DFT results

compound; space group; case; theory; remark; result
α-Al2O3; R-3c; N on O's site, net spin 1 μB at charge +2 and 0 μB at charge +1; r²SCAN + one-dimensional multiphonon theory with HSE06 coupling; "the spin is unsure; from an extrapolated curve; such values missed their lab check badly, and real capture can be far faster"; σ_p (direct multiphonon, 300 K, q = +1) 1.7e-21 cm²
tetragonal O₃SrTi; -; Au incorporated on the Ti sublattice, total magnetic moment 1 μB for q = 0 and 0 μB for q = -1; r²SCAN + one-dimensional multiphonon theory with HSE06 coupling; "one charge is never the lowest (negative U); depends on the cell's size; may include a distortion of the host itself; such values missed their lab check badly, and real capture can be far faster"; direct multiphonon electron capture cross-section at room temperature, charge state 0 3.1e-15 cm²
beta-N₄Si₃; -; N monovacancy neighboring H at an interstitial site, 3-fold Si-coordinated N site, mean distance 1.73 Å, total magnetic moment 1 μB for q = +1 and 0 μB for q = 0, metastable configuration for q = 0; HSE06 + one-dimensional multiphonon theory; "one charge is never the lowest (negative U); such values missed their lab check badly, and real capture can be far faster"; "σ_p (direct multiphonon, 300 K, q = 0) 9.6e-18 cm²; σ_p (direct multiphonon, 150 K, q = 0) 1.2e-17 cm²; σ_p (direct multiphonon, 450 K, q = 0) 8.9e-18 cm²; nonradiative hole capture coefficient at room temperature, direct multiphonon emission, for a centre initially in charge state 0 1.1e-10 cm³/s; apparent activation energy E_σ for hole capture at charge 0, from the cross-section near 300 K -0.01 eV"
rutile O₂Ti; -; Mo incorporated on the Ti sublattice, total magnetic moment 1 μB for q = +1 and 2 μB for q = 0; HISS + one-dimensional multiphonon theory with HSE06 coupling; "depends on the cell's size; the host also self-traps holes; depends on where the coupling is taken; such values missed their lab check badly, and real capture can be far faster"; σ_p (direct multiphonon, 300 K, q = 0) 2e-23 cm²
cubic In₂O₃; -; Re incorporated on the In sublattice, at the In site with 6 O neighbors (average distance 2.19 Å), spin moment 0 μB in the +4 charge state and 1 μB in the +3 charge state; HISS + one-dimensional multiphonon theory with HSE06 coupling; "other routes probably dominate; depends on where the coupling is taken; such values missed their lab check badly, and real capture can be far faster"; direct multiphonon electron capture cross-section at room temperature, charge state +4 2.9e-23 cm²
monoclinic HfO₂; -; N incorporated on the O sublattice neighboring N incorporated on the O sublattice, first O site 4-coordinate by Hf, mean 2.20 Å, second O site 4-coordinate by Hf, mean 2.20 Å, spin-only moments 1 μB (charge -1) and 0 μB (charge -2), charge -2 in a higher-lying local minimum; HISS + one-dimensional multiphonon theory with HSE06 coupling; "one charge is never the lowest (negative U); the pair isn't bound at some charges; the host also self-traps holes; from an extrapolated curve; other routes probably dominate; depends on where the coupling is taken; such values missed their lab check badly, and real capture can be far faster"; σ_p (direct multiphonon, 300 K, q = -2) 7.3e-22 cm²
zinc-blende AsGa; F-43m; Ga-on-As antisite neighboring an As monovacancy, spin magnetic moments of 0 and 1 μB in charge states +1 and 0, respectively, metastable in charge state 0; DD-r²SCAN + one-dimensional multiphonon theory with HSE06 coupling; "depends on where the coupling is taken; such values missed their lab check badly, and real capture can be far faster"; σ_p (direct multiphonon, 300 K, q = 0) 1.1e-14 cm²
MgO; Fm-3m; Au incorporated on the Mg sublattice, total magnetic moment 1 μB for q = +2 and 2 μB for q = +1; DD-r²SCAN + one-dimensional multiphonon theory with HSE06 coupling; "the spin is unsure; a lower electronic state was found; from an extrapolated curve; other routes probably dominate; such values missed their lab check badly, and real capture can be far faster"; σ_p (direct multiphonon, 300 K, q = +1) 1.4e-22 cm²
β-CSi; -; Rh incorporated on the Si sublattice, total magnetic moment 0 μB for q = +1 and 1 μB for q = 0; DD-r²SCAN + one-dimensional multiphonon theory with HSE06 coupling; "the carrier changes its orbital on the way; from an extrapolated curve; such values missed their lab check badly, and real capture can be far faster"; direct multiphonon electron capture cross-section at room temperature, charge state +1 1.3e-14 cm²
cubic diamond (C); -; As–vacancy pair, total magnetic moment 2 μB for q = +1 and 1 μB for q = 0; HSE06 + one-dimensional multiphonon theory; "the carrier changes its orbital on the way; other routes probably dominate; such values missed their lab check badly, and real capture can be far faster"; "σ_p (direct multiphonon, 300 K, q = 0) 6.1e-17 cm²; σ_p (direct multiphonon, 150 K, q = 0) 8.2e-17 cm²; σ_p (direct multiphonon, 450 K, q = 0) 5.8e-17 cm²; nonradiative hole capture coefficient at room temperature, direct multiphonon emission, for a centre initially in charge state 0 9.1e-10 cm³/s; apparent activation energy E_σ for hole capture at charge 0, from the cross-section near 300 K -0.01 eV"
cubic Y2O3; Ia-3; Mn on Y's site, on the Y site with 6 O neighbours at a mean 2.28 Å, net spin 4 μB at charge 0 and 5 μB at charge -1; r²SCAN + one-dimensional multiphonon theory with HSE06 coupling; "the carrier changes its orbital on the way; the host also self-traps holes; from an extrapolated curve; other routes probably dominate; such values missed their lab check badly, and real capture can be far faster"; σ_p (direct multiphonon, 300 K, q = -1) 1e-16 cm²
GaInO₄Zn; P2/m; Mg incorporated on the Zn sublattice neighboring N incorporated on the O sublattice, ordered cation arrangement, at the O site with 2 Ga and 2 Zn nearest neighbours, mean distance 1.99 Å, net magnetization 2 μB in charge state +3 and 1 μB in charge state +2, metastable structure in charge state +3; HISS + one-dimensional multiphonon theory with HSE06 coupling; "one charge is never the lowest (negative U); the pair isn't bound at some charges; other routes probably dominate; depends on where the coupling is taken; such values missed their lab check badly, and real capture can be far faster"; direct multiphonon electron capture cross-section at room temperature, charge state +3 1.2e-15 cm²